Calculated properties

baddeleyite (O₂Zr), V_O-V_Zr complex, charge -3, spin 1/2, on the O site with 3 Zr at a mean 2.09 Å, about C1 symmetry, nucleus: Zr with 6 O at 2.05 to 2.27 Å, 3.43 Å from the atom with the most spin
functional: DD-PBE0 on HSE06 geometries
remark: hardly checked against measurements for such a metal; the orbital term is left out, and may be large; the isotropic part lacks core polarization
axial ⁹¹Zr hyperfine coupling b (A∥ = a + 2b): -12.4 MHz

HfZrO4 [Pc], Cu on Hf's site, polar orthorhombic phase, Hf and Zr in alternate (001) planes, charge +1, spin 2, about C1 symmetry, nucleus: Zr with 7 O at 2.04 to 2.30 Å, 3.62 Å from the atom with the most spin
functional: PBEsol on HSE06 geometries
remark: hardly checked against measurements for such a metal; this charge is never the stable one; a lower, rearranged state exists; not a gapped ground state in this method; the isotropic part lacks core polarization
axial ⁹¹Zr hyperfine coupling b (A∥ = a + 2b): -0.75 MHz